* orthorhombic YRu2B2 (Fddd, No. 70): PBE total magnetic moment per atom 0.00 μ_B/atom